Computed values

compound, symmetry, system, theory, remark, result
AuNi2InSn4, "P-3m1, #164", -1% biaxial strain in the (11-20) plane, GGA-PBEsol, -, electronic density of states near the Fermi level (within about 0.2 eV) 0.404 states/eV per atom; strain-induced change in total energy 1.799 meV/atom; mean in-plane stress σ∥ (positive = tensile) -1.489 GPa
Nb3Ru2Mo4, P-3m1, -, r²SCAN, doubtful, electronic density of states near the Fermi level (within about 0.2 eV) 0.933 states/eV per atom; second-order elastic constant C11 363.2 GPa
Ti2W2C3, "R-3m, #166", -, optB88-vdW, -, electronic density of states near the Fermi level (within about 0.2 eV) 0.486 states/eV per atom
RePd2Co, "I4/mmm, #139", -, DFT-LDA, -, electronic density of states near the Fermi level (within about 0.2 eV) 0.931 states/eV per atom; mean Fermi speed 3.471 10⁵ m/s; Voigt–Reuss–Hill shear modulus 131.5 GPa; Hill Young's modulus EH 344.6 GPa; second-order elastic constant C11 399.2 GPa; second-order elastic constant C12 278.2 GPa
Zn7InN2, "P4/mmm, #123", -, SOGGA, doubtful, electronic density of states near the Fermi level (within about 0.2 eV) 0.307 states/eV per atom
Nb5Mn, P4/mmm, -, r²SCAN, -, electronic density of states near the Fermi level (within about 0.2 eV) 0.922 states/eV per atom
Fe2Pd3Pt2Ni, "Amm2, #38", -, GGA-PBEsol, -, electronic density of states near the Fermi level (within about 0.2 eV) 1.052 states/eV per atom; spin polarization near EF -38.40 %; largest local magnetic moment (spin contribution) 2.921 Bohr magnetons
RuAl3, "P63/mmc, #194", -, DFT-LDA, -, electronic density of states near the Fermi level (within about 0.2 eV) 0.255 states/eV per atom